According to SevenNet-0 (machine-learned potential), cubic Ba2FePtO6 (Fm-3m, #225) has a G_Hill of 63.65 GPa, a polycrystalline Young's modulus (Hill) of 166.8 GPa, a Poisson's ratio from the Hill-averaged bulk and shear moduli of 0.310, a longitudinal sound velocity vl (polycrystalline) of 5.500 km/s, a S-wave velocity of the polycrystalline material of 2.885 km/s and a Debye temperature from elastic constants of 403.5 K.

At the PET-OMat-S (machine-learned potential) level, monoclinic Ni4Au2Ag3 (C2/m, #12) (remark: without LO-TO splitting) shows a highest Γ-point phonon frequency of 211 cm⁻¹.